DFT results

When BaCdS2O8 (space group R-3) is calculated with r2SCAN+D4, the effective mass of electrons is 0.60 mₑ. When AgGa4InS3Se4Te (space group Cm) is calculated with PBEsol, the effective mass of electrons is 0.13 mₑ. When AlAuS2 (space group R-3m) is calculated with r2SCAN+D3(BJ), the effective mass of electrons is 0.32 mₑ. We ran r2SCAN on CsGaHSb (space group P3m1) and found that its effective mass of electrons is 0.07 mₑ. We ran TASK on O3SnTi (space group P2_1/m) (remark: doubtful) and found that its effective mass of electrons is 2.99 mₑ. We ran PBEsol on CdNaRbSe2 (space group I-4m2) and found that its effective mass of electrons is 0.16 mₑ. We ran r2SCAN on AsBa2O6Sc (space group Fm-3m) and found that its effective mass of electrons is 0.57 mₑ. We ran mBJ on BiNaSrZn (space group F-43m) and found that its effective mass of electrons is 0.23 mₑ. When Zn4SSe2Te (space group P3m1) is calculated with LDA, the effective mass of electrons is 0.11 mₑ. When Sn2TaSb3O12 (space group P1) is calculated with HSE06, the effective mass of electrons is 0.50 mₑ. We ran PBEsol+D3(BJ) on AsClSe (space group R3m) and found that its effective mass of electrons is 0.25 mₑ. When AcO6SSc (space group P312) is calculated with PBEsol, the effective mass of electrons is 0.54 mₑ. We ran HSE06 on GeMg4S3Se2 (space group Cm) and found that its effective mass of electrons is 0.13 mₑ. When Cd2S3Te2Zn3 (space group R3m) is calculated with HSE06, the effective mass of electrons is 0.16 mₑ. We ran r2SCAN on Cs2RbRhCl6 (space group Fm-3m) and found that its effective mass of electrons is 0.92 mₑ. When BiNbO4 (space group Cmc2_1) is calculated with MGGAC (remark: doubtful), the effective mass of electrons is 0.96 mₑ.